Calculated properties

InTaSe2 in P-6m2 was studied in r²SCAN+rVV10, where its mean atomic volume equals 23.4 Å³/atom.